Computed values

* CoSi2 [Fm-3m], Sb on Co's site: DFT (r2SCAN) (remark: not checked against measurements) formation energy relative to that of Sb's most stable site (extreme Co-rich limit, where a native defect costs no energy) 1.89 eV, formation energy relative to that of Sb's most stable site (extreme Si-rich limit, where a native defect costs no energy) 0.48 eV, formation energy relative to that of Sb's most stable site (chemical potentials midway between their two extremes) 1.18 eV